baddeleyite-type hafnium oxide, (V$_{O}$ + S$_{O}$) complex, first O site 3-coordinate by Hf, mean 2.08 Å, second O site 3-coordinate by Hf, mean 2.08 Å, spin-only moments 1 μB (charge -1) and 0 μB (charge -2) | DFT-HSE06 (remark: it has rearranged away from the named sites; one charge is never the lowest (negative U); the host also self-traps holes; such values missed their lab check) | emission width at 0 K (hole capture at charge -2) 0.44 eV